First-principles data

Task: estimate the r2SCAN+rVV10 result for a neutral O atom on Sb's site in clean (110)-oriented GaSb surface (1.58 nm² surface cell) (remark: includes a rearrangement of the surface).
Answer: net atomic charge of O from Bader analysis, top layer -1.29 e